Calculated properties

r2SCAN+rVV10 with HSE06 band edges predicts that cubic NaF (100)/monoclinic Sc₂Si₂O₇ (110) has a valence offset (film less substrate) of -1.83 eV and a conduction offset (film less substrate) of 0.619 eV.
r2SCAN+rVV10 with HSE06 band edges predicts that cubic BaS (100)/pyroxene-type BiGaO₃ (100) has a valence offset (film less substrate) of 0.973 eV and a conduction offset (film less substrate) of 1.10 eV.